According to r2SCAN, Cu7Pt2 (space group P-31m, no. 162) has a crystal density of 12.30 g/cm³, an average nearest-neighbor distance of 2.535 Å, an a-axis length of 4.548 Å, a c-axis length of 6.293 Å and an avg. NN distance at the Pt site (12 neighbors) of 2.632 Å.